First-principles data

Formula	Symmetry	Case	Theory	Remark	Result
amorphous Ga-Zn-O with Ga:Zn = 2:1	-	Ga atom (bonded to 5 O at 1.91 to 1.97 Å), defect-free, quenched sample 5	LAK on r2SCAN geometries	such values missed their lab check; a learned potential made the glass	quadrupole coupling C_Q of ⁷¹Ga 13.7 MHz
amorphous Hf2Si2O5N2	-	reaction Si-O + NH3 → Si-NH2 + H-O of one molecule with one Si-O bond, lowest found in a search over such bonds	PBE0-D3(BJ) on r2SCAN+rVV10 geometries	barely checked against measurements; a learned potential made the glass; probably about 0.2 eV too low, to judge by coupled cluster on molecules; the search is unsure in glasses with a metal	transition-state energy (relative to the free gas and the empty glass) 0.43 eV
CH$_{3}$CHCH$_{3}$(a) → CH$_{3}$CHCH$_{2}$(a) + H(a) on Ti$_{5}$Si$_{3}$(0001)-Si/Ti	-	-	rev-vdW-DF2	the program warned about an electronic state; the barrier may be too low, as DFT didn't follow the whole path	C-H distance in the transition state (breaking bond) 1.73 Å; magnitude of the transition state's imaginary frequency (rigid slab) 376 cm-1; net Bader charge on the adsorbate in the transition state -1.20 e; zero-point correction to the forward barrier -0.16 eV
hydroxylated α-Al$_{2}$O$_{3}$(0001) surface bearing 15.3 bridging OH per nm²	-	reaction O-H* + BMe3 → O-BMe2* + CH4 (first ligand exchange), 1.37 nm² cell	rev-vdW-DF2//r2SCAN+rVV10	r2SCAN+rVV10 missed its lab check on barriers	activation barrier (from the adsorbed state) 1.32 eV; transition-state energy (relative to the separated reactants) 0.84 eV; reverse barrier (from the adsorbed products) 2.26 eV; overall barrier (largest rise from any state to a later one, desorption included) 1.32 eV
monoclinic ZrO$_{2}$	-	F-Cl pair (FO–ClO), charge +1, spin 1/2, on the O site with 3 Zr at a mean 2.09 Å and the O site with 3 Zr at a mean 2.09 Å, about C1 symmetry, nucleus: Zr with 5 O at 2.11 to 2.21 Å, 1 F at 2.30 Å and 1 Cl at 2.45 Å, with the most spin	r2SCAN on HSE06 geometries	hardly checked against measurements for such a metal; much of the isotropic part may be the PAW potential's error; the isotropic part is numerically unsure by about 3 MHz; the orbital term is left out, and may be large; the isotropic part lacks core polarization; in a test radical the isotropic part was over 25% off the all-electron value	isotropic ⁹¹Zr hyperfine coupling a 75.8 MHz
a free-standing (010) film of 6 cation layers cut from polar orthorhombic (Pca21) ZrO2	-	polar axis c, 2×1 cell, bare, doped with 2 Al for Zr and 1 O vacancy per 54 Å² cell, dopants in the outermost cation layer	r2SCAN+rVV10	this method missed its lab check; the doped film is only metastable with the dopants in the middle; includes a rearrangement of a face with the dopants in the middle	segregation energy from the film's middle (negative if favorable) -0.490 eV per Al
amorphous In-Ga-Zn oxide (In:Ga:Zn = 1:1:4)	-	Zn atom (bonded to 4 O; 3.15 Å from the defect) at an O vacancy (charge 0; the missing O was bonded to 1 Ga and 2 Zn; nearest metals Ga at 1.5 Å, Zn at 1.7 Å, Zn at 2.2 Å, Zn at 3.1 Å and Zn at 3.2 Å)	r2SCAN	not checked against measurements; a learned potential made the glass; with the core hole its sign may differ	initial-state Zn 1s binding-energy shift (relative to its element's mean in the defect-free film) 0.18 eV; initial-state Zn 1s binding-energy shift (relative to the same atom without the defect) -0.01 eV
monoclinic HfO$_{2}$	P2$_{1}$/c	Cu-Si pair (Cu$_{\mathrm{i}}$–Si$_{\mathrm{Hf}}$), charge -1	r2SCAN	such values missed their lab check	initial-state O 1s binding-energy shift from the perfect crystal (one atom 2.3 Å from the defect's centre, the 3rd highest in value of 3 sorts there) -0.42 eV; initial-state O 1s binding-energy shift from the perfect crystal (one atom 2.3 Å from the defect's centre, the 2nd highest in value of 3 sorts there) 0.16 eV; initial-state O 1s binding-energy shift from the perfect crystal (one atom 2.3 Å from the defect's centre, the highest in value of 3 sorts there) 0.30 eV; initial-state O 1s binding-energy shift from the perfect crystal (one atom 2.4 Å from the defect's centre, the lower in value of 2 sorts there) -0.72 eV; initial-state O 1s binding-energy shift from the perfect crystal (one atom 2.4 Å from the defect's centre, the higher in value of 2 sorts there) -0.62 eV; initial-state O 1s binding-energy shift from the perfect crystal (one atom 2.5 Å from the defect's centre, the lower in value of 2 sorts there) -0.77 eV
single zirconium adatom on suspended monolayer InSe without defects	-	-	r2SCAN+rVV10	this method missed its lab check; may not be converged; the highest hop lies on one face, not in the crossing	energy relative to the free atom (at the transition state for passing through) -1.90 eV; energy relative to bulk Zr (at the transition state for passing through) 4.06 eV
bixbyite In$_{2}$O$_{3}$	Ia$\bar{3}$	Zn-Mo pair (ZnIn–MoIn), in its lowest form at each charge	HSE06	not checked against measurements	relaxation volume (charge +2, Fermi level at the valence band top) -3.9 Å³; relaxation volume (charge +2, Fermi level at the conduction band bottom) 8.0 Å³; slope of the formation energy with tensile biaxial strain in the (001) plane (charge +2, Fermi level at the valence band top, minimum over orientations) 12 meV/%; slope of the formation energy with tensile biaxial strain in the (001) plane (charge +2, Fermi level at the valence band top, maximum over orientations) 65 meV/%; slope of the formation energy with tensile strain under uniaxial stress along [110] (charge +2, Fermi level at the valence band top, minimum over orientations) -18 meV/%; slope of the formation energy with tensile strain under uniaxial stress along [110] (charge +2, Fermi level at the valence band top, maximum over orientations) 33 meV/%
W$_{2}$C	P$\bar{3}$1m	F bound to the C vacancy, the lowest of the inequivalent C sites, F next to 6 W and 1 C	r2SCAN	rough, from a coarse k-mesh	relaxation volume 4.6 Å³
vapor-phase conversion of NiCl$_{2}$ and SiH(CH$_{3}$)$_{3}$ into NiHCl and SiCl(CH$_{3}$)$_{3}$ by exchange of ligands	-	-	ωB97X-D3(BJ)	-	Ni-Cl distance (reacting bond in the first reactant) 2.07 Å; Ni-Cl Mayer bond order (reacting bond in the first reactant) 1.15; Hirshfeld charge on the Ni in the first reactant 0.41 e; Si-H distance (reacting bond in the second reactant) 1.49 Å; Si-H Mayer bond order (reacting bond in the second reactant) 0.94; Hirshfeld charge on the Si in the second reactant 0.36 e
Ag/Al(111) (single adatom, 3% biaxial tensile strain)	-	-	r2SCAN+rVV10	this method missed its lab check on metal adatoms	adsorption energy from the free atom (negative if bound) -2.492 eV
amorphous InGaZnO$_{4}$ with one O atom replaced by N	-	at an O site originally bonded to Ga at 1.88 Å, Ga at 1.96 Å, Zn at 2.08 Å, In at 2.28 Å, Fermi level at the conduction band minimum, against ½N2 and ½O2	r2SCAN	a learned potential made the glass; not checked against measurements, and a related check on crystals missed; one site in one model; includes a lasting rearrangement of the glass	formation energy (charge +1) 4.96 eV
4H-SiC	P63mc	Al on Si's site next to F on C's site, 4H polytype, charge +1, spin 1/2, on the hexagonal site of Si and the quasi-cubic site of C, about Cs symmetry, nucleus: Si with 4 C at 1.84 to 1.90 Å, 3.15 Å from the atom with the most spin	PBEsol on HSE06 geometries	this charge is never the stable one	net spin on the atom (in its Voronoi cell) 0.019 electrons
zinc blende Si$_{0.5}$Ge$_{0.5}$	F$\bar{4}$3m	H-Sn pair (H$_{\mathrm{i}}$–Sn$_{\mathrm{Ge}}$), an ordered alloy, charge 0, spin 1/2, about C3v symmetry, nucleus: Si with 4 Ge at 2.40 Å, 6.14 Å from the atom with the most spin, mean of 3 alike	HSE06	this charge is never the stable one; sensitive to the k-mesh; rough, as it's sensitive to the k-mesh; the isotropic part lacks core polarization	isotropic ²⁹Si hyperfine coupling a -5.92 MHz; axial ²⁹Si hyperfine coupling b (A∥ = a + 2b) -1.69 MHz